DFT results

Compound  Case  Functional  Remark  Result
amorphous ternary oxide containing gallium and zinc in a mole ratio of 1 to 1  O atom (bonded to 1 Ga and 2 Zn; 3.86 Å from the defect) at interstitial H (charge +1; as a hydroxyl; nearest metals Zn at 2.4 Å, Zn at 2.5 Å, Zn at 2.5 Å, Ga at 3.0 Å and Zn at 3.0 Å)  r2SCAN  such values missed their lab check; a learned potential made the glass  oxygen-17 quadrupolar coupling C_Q 5.20 MHz; ηQ 0.38
amorphous oxide with a metal composition of In:Ga:Zn = 3:2:1  O atom (bonded to 4 In at 2.16 to 2.24 Å), defect-free, quenched sample 7  r2SCAN with semicore states  such values missed their lab check; a learned potential made the glass  oxygen-17 quadrupolar coupling C_Q 1.15 MHz
amorphous ternary oxide containing gallium and zinc in a mole ratio of 2 to 1  O atom (bonded to 2 Ga and 1 Zn; 2.69 Å from the defect) at interstitial H (charge -1; as H on metal; nearest metals Ga at 1.5 Å, Ga at 2.5 Å, Ga at 2.8 Å, Ga at 3.0 Å and Ga at 3.1 Å)  r2SCAN  such values missed their lab check; a learned potential made the glass; usually not the lowest form at this charge  oxygen-17 quadrupolar coupling C_Q 4.93 MHz; ηQ 0.60
amorphous ternary oxide containing indium and gallium in a mole ratio of 1 to 2  O atom (bonded to 1 In and 2 Ga at 1.83 to 2.18 Å) (the lower in coupling of 2 such), defect-free, quenched sample 8  r2SCAN with semicore states  such values missed their lab check; a learned potential made the glass  oxygen-17 quadrupolar coupling C_Q 4.26 MHz
amorphous ternary oxide containing indium and zinc in a mole ratio of 2 to 1  O atom (bonded to 4 In; to 3 In without the defect; 2.30 Å from the defect) at an O vacancy (charge +2; the missing O was bonded to 3 In and 1 Zn; nearest metals In at 2.3 Å, In at 2.3 Å, In at 2.6 Å, Zn at 2.7 Å and In at 3.3 Å)  HSE06 on r2SCAN geometries  such values missed their lab check; a learned potential made the glass; includes a lasting rearrangement of the glass  oxygen-17 quadrupolar coupling C_Q 4.05 MHz
amorphous ternary oxide containing gallium and zinc in a mole ratio of 5 to 1  O atom (bonded to 3 Ga; 4.00 Å from the defect) at an O vacancy with one H 3.9 Å away (charge +1; as H on metal; the missing O was bonded to 3 Ga; the metals nearest to the vacant site are Ga at 1.8 Å, Ga at 2.1 Å, Ga at 2.4 Å, Ga at 2.9 Å and Ga at 3.2 Å)  r2SCAN  such values missed their lab check; a learned potential made the glass  oxygen-17 quadrupolar coupling C_Q -4.72 MHz; ηQ 0.57
amorphous In-Ga-Zn oxide (In:Ga:Zn = 3:1:1)  O atom (bonded to 3 In and 1 Zn; 3.81 Å from the defect) at interstitial H (charge -1; as a hydroxyl; nearest metals In at 2.4 Å, In at 2.7 Å, In at 2.7 Å, In at 3.0 Å and Ga at 3.2 Å)  LAK on r2SCAN geometries  such values missed their lab check; a learned potential made the glass; the structure isn't a minimum in HSE06; it may ionize in a larger cell; metals trap two of the electrons, and in HSE06 such forms are almost never as stable as charge +1  oxygen-17 quadrupolar coupling C_Q 1.87 MHz
amorphous oxide with a metal composition of In:Ga:Zn = 2:3:1  O atom (bonded to 2 In, 1 Ga and 1 Zn at 1.96 to 2.24 Å), defect-free, quenched sample 4  LAK on r2SCAN geometries  such values missed their lab check; a learned potential made the glass  oxygen-17 quadrupolar coupling C_Q 2.88 MHz
amorphous ternary oxide containing gallium and zinc in a mole ratio of 1 to 5  O atom (bonded to 3 Ga at 1.86 to 1.92 Å), defect-free, quenched sample 3  LAK on r2SCAN geometries  such values missed their lab check; a learned potential made the glass  oxygen-17 quadrupolar coupling C_Q 5.85 MHz
amorphous ternary oxide containing indium and zinc in a mole ratio of 1 to 3  O atom (bonded to 3 In and 1 Zn; 2.74 Å from the defect) at an O vacancy (charge +2; the missing O was bonded to 1 In and 3 Zn; nearest metals Zn at 2.3 Å, In at 2.3 Å, Zn at 2.6 Å, Zn at 2.7 Å and Zn at 2.7 Å)  HSE06 on r2SCAN geometries  such values missed their lab check; a learned potential made the glass  oxygen-17 quadrupolar coupling C_Q 1.89 MHz
amorphous In-Zn oxide (In:Zn = 5:1)  O atom (bonded to 3 In and 1 Zn; 3.93 Å from the defect) at an O vacancy holding one H (charge +1; as H on metal; the missing O was bonded to 4 In; nearest metals In at 2.0 Å, In at 2.4 Å, In at 2.4 Å, In at 2.9 Å and In at 3.4 Å)  LAK on r2SCAN geometries  such values missed their lab check; a learned potential made the glass  oxygen-17 quadrupolar coupling C_Q -1.55 MHz
amorphous ternary oxide containing indium and gallium in a mole ratio of 1 to 5  O atom (bonded to 3 Ga at 1.81 to 2.01 Å), defect-free, quenched sample 8  LAK on r2SCAN geometries  such values missed their lab check; a learned potential made the glass  oxygen-17 quadrupolar coupling C_Q 4.91 MHz
amorphous ternary oxide containing gallium and zinc in a mole ratio of 1 to 2  O atom (bonded to 1 Ga and 2 Zn at 1.83 to 2.06 Å), defect-free, quenched sample 5  r2SCAN with semicore states  such values missed their lab check; a learned potential made the glass  oxygen-17 quadrupolar coupling C_Q 4.10 MHz
amorphous oxide with a metal composition of In:Ga:Zn = 1:4:1  O atom (bonded to 3 Ga; 3.65 Å from the defect) (the lower in coupling of 2 such) at an O vacancy holding two H (charge +2; as one H on metal and a hydroxyl; the missing O was bonded to 2 Ga and 1 Zn; nearest metals Ga at 1.9 Å, Ga at 2.2 Å, Zn at 2.6 Å, Ga at 3.0 Å and Ga at 3.6 Å)  HSE06 on r2SCAN geometries  such values missed their lab check; a learned potential made the glass  oxygen-17 quadrupolar coupling C_Q 6.09 MHz
amorphous ternary oxide containing indium and gallium in a mole ratio of 2 to 1  O atom (bonded to 2 In and 2 Ga; to 2 In and 1 Ga without the defect; 3.94 Å from the defect) at an O vacancy holding one H (charge -1; as H on metal; the missing O was bonded to 2 In and 1 Ga; nearest metals Ga at 1.8 Å, In at 2.0 Å, In at 2.4 Å, In at 3.4 Å and In at 3.5 Å)  HSE06 on r2SCAN geometries  such values missed their lab check; a learned potential made the glass; it may ionize in a larger cell; metals trap two of the electrons, and in HSE06 such forms are almost never as stable as charge +1; includes a lasting rearrangement of the glass  oxygen-17 quadrupolar coupling C_Q -1.88 MHz
amorphous ternary oxide containing indium and gallium in a mole ratio of 1 to 1  O atom (bonded to 3 Ga; 2.92 Å from the defect) at an O vacancy holding one H (charge -1; as H on metal; the missing O was bonded to 1 In and 2 Ga; nearest metals Ga at 1.7 Å, In at 2.0 Å, Ga at 3.0 Å, Ga at 3.5 Å and Ga at 3.5 Å)  r2SCAN  such values missed their lab check; a learned potential made the glass; it may ionize in a larger cell; metals trap two of the electrons, and in HSE06 such forms are almost never as stable as charge +1; includes a lasting rearrangement of the glass  oxygen-17 quadrupolar coupling C_Q 3.95 MHz; ηQ 0.67